Compound; Space group; System; Theory; Remark; Highest stable defect charge state [e]; Lowest thermodynamically stable charge state [e]
ZrHfO₄; P1̄, #2; B-on-O substitution (B_O), ordered alloy, Wyckoff position 2i with 1 Hf, 2 Zr and 1 O neighbors at an average distance of 2.20 Å; HSE06; a further charge may be stable; 5; -3